Calculated properties

DFT-PBEsol gives Rb₂ThAu₂Te₄ [C2/m, no. 12] (remark: doubtful) a mean clamped-ion dielectric constant of 8.204 and a long-wavelength index of refraction (isotropic average) of 2.864.
DFT-PBEsol predicts that ZnGa₂STe₂Se [P1, no. 1] (remark: doubtful) has a mean clamped-ion dielectric constant of 9.201 and a long-wavelength index of refraction (isotropic average) of 3.033.
DFT-PBEsol predicts that K₂Ca₂BiAs [P4mm, no. 99] (remark: doubtful) has a mean clamped-ion dielectric constant of 6.612 and a long-wavelength index of refraction (isotropic average) of 2.571.
DFT-PBEsol predicts that LiAgZnBr4 [I-4] has a mean clamped-ion dielectric constant of 3.689, a long-wavelength index of refraction (isotropic average) of 1.921 and a linear birefringence (e-ray index minus o-ray index) of 0.030.